At the RPBE level, magnesium fluoride (P4<sub>2</sub>/mnm) (rutile-type structure, in tension along [100], other stresses relaxed) (remark: not checked against measurements) shows an engineering strain corresponding to the ideal tensile strength of 22.5 %.

According to DFT (PBEsol), Ti<sub>2</sub>AlC (P6<sub>3</sub>/mmc) (MAX-phase structure, in tension along [2-1-10], other stresses relaxed) (remark: not checked against measurements) has an engineering strain corresponding to the ideal tensile strength of 20 %.

At the RPBE level, nickel germanide (Pnma) (MnP-type structure, axes b < a < c, in tension along [001], other stresses relaxed) (remark: not checked against measurements) shows an engineering strain corresponding to the ideal tensile strength of 10 %.

At the RPBE level, gallium(III) nitride (F-43m) (in tension along [100], other stresses relaxed) (remark: not checked against measurements; in r2SCAN an instability sets in before the peak) shows an engineering strain corresponding to the ideal tensile strength of 40 %.

At the DFT (PBEsol) level, Ag<sub>3</sub>Sn (Pmmn) (D0a structure, axes b < c < a, in tension along [100], other stresses relaxed) (remark: not checked against measurements) shows an engineering strain corresponding to the ideal tensile strength of 10 %.

At the r2SCAN+rVV10 level, molybdenum(IV) sulfide (P6<sub>3</sub>/mmc) (2H polytype, in tension along [10-10], other stresses relaxed) (remark: not checked against measurements) shows an engineering strain corresponding to the ideal tensile strength of 25 %.

At the r2SCAN meta-GGA level, strontium fluoride (Fm-3m) (fluorite-type structure, in tension along [100], other stresses relaxed) (remark: not checked against measurements; in r2SCAN an instability sets in before the peak) shows an engineering strain corresponding to the ideal tensile strength of 50 %.

At the RPBE level, Pt2Si (I4/mmm) (in tension along [001], other stresses relaxed) (remark: not checked against measurements; in r2SCAN an instability sets in before the peak) shows an engineering strain corresponding to the ideal tensile strength of 37.5 %.

According to DFT (PBEsol), zirconium oxide (P2<sub>1</sub>/c) (baddeleyite structure, axes a < b < c, β = 99°, in tension along [100], other stresses relaxed) (remark: not checked against measurements; the functionals may not fail in the same way; the crystal gives way abruptly) has an engineering strain corresponding to the ideal tensile strength of 12.5 %.

At the RPBE level, an ordered alloy with Be substituting for 1 of 8 Al atoms in aluminum nitride (P6<sub>3</sub>mc) (wurtzite structure, neutral Al7BeN8 cell of symmetry P3m1, in tension along [0001], other stresses relaxed) (remark: not checked against measurements; the cell distorts with no load, and only one orientation of that was followed; earlier instabilities weren't tested) shows an engineering strain corresponding to the ideal tensile strength of 16.1 % and a relative change in theoretical tensile strength σ<sub>th</sub> vs. the pure host of -20.1 %.

At the DFT (PBEsol) level, IrAl<sub>3</sub> (P6<sub>3</sub>/mmc) (Na3As-type structure, in tension along [2-1-10], other stresses relaxed) (remark: not checked against measurements; in r2SCAN an instability sets in before the peak) shows an engineering strain corresponding to the ideal tensile strength of 25 %.

According to DFT (PBEsol), molybdenum disilicide (P6<sub>2</sub>22) (C40 structure, in tension along [10-10], other stresses relaxed) (remark: not checked against measurements; treated as a metal, though r2SCAN gives it a small gap) has an engineering strain corresponding to the ideal tensile strength of 14 %.